Formula; Case; Method; Remark; Molecular adsorption energy (negative if bound) [eV]
methyl-functionalized amorphous SiO₂ (model of SiOCH) with 2.8 Si-CH₃/nm² and 1.4 OH/nm²; thiophene adsorbed, simulation cell cross-section 1.45 nm²; rev-vdW-DF2//r2SCAN+rVV10; "not checked against measurements; one patch of a glass that a learned potential made; the slab may have a lower form"; -0.51
amorphous Si₃N₄ with surface densities of 4.3 NH₂ and 4.3 NH per nm²; "tetraisopropoxohafnium adsorbed on a full inhibitor layer of acetylacetone (enol) (bound by Hacac + NH2* → C5H7O2* + NH3; 3.4 per nm²), less one molecule per cell,, simulation cell cross-section 1.16 nm²"; r2SCAN+rVV10; "not checked against measurements; crowded by its periodic images; one patch of a glass that a learned potential made; the slab has a lower form"; -1.33
pristine W(110); "(cyclopentadienyl)tris(dimethylamido)hafnium adsorbed on a full inhibitor layer of methanesulfonic acid (bound by MeSO3H → CH3SO3* + ½ H2; 6.1 per nm²), simulation cell cross-section 1.48 nm²"; r2SCAN+rVV10; not checked against measurements; -0.84
pristine Ru(0001); bis(cyclopentadienyl)ruthenium adsorbed, simulation cell cross-section 1.01 nm²; rev-vdW-DF2//r2SCAN+rVV10; "this method missed its lab check on desorption; crowded by its periodic images; the adsorbed molecule has a nearly broken bond"; -2.33
pristine Cu(111); pyridine adsorbed, simulation cell cross-section 0.88 nm²; r2SCAN+rVV10; -; -0.98
amorphous HfO₂ with 6.7 OH/nm²; "(cyclopentadienyl)tris(dimethylamido)hafnium adsorbed on a full inhibitor layer of butanoic acid (bound by nPrCOOH + OH* → C4H7O2* + H2O; 5.0 per nm²), simulation cell cross-section 1.19 nm²"; optB88-vdW//r2SCAN+rVV10; "not checked against measurements; one patch of a glass that a learned potential made"; -1.07
amorphous Al₂O₃ with 7.2 OH/nm²; "tricarbonyl(trimethylenemethane)ruthenium adsorbed on a full inhibitor layer of acetic acid (bound by AcOH + OH* → C2H3O2* + H2O; 5.4 per nm²), simulation cell cross-section 1.11 nm²"; ωB97M-V//r2SCAN+rVV10; "not checked against measurements; one patch of a glass that a learned potential made; the reference layer relaxed to a lower form; the slab has a lower form"; -0.60
F-terminated TiN(111) (a full F monolayer on the sites of the next N layer); Mo(CO)6 adsorbed, simulation cell cross-section 0.93 nm²; rev-vdW-DF2//r2SCAN+rVV10; not checked against measurements; -0.31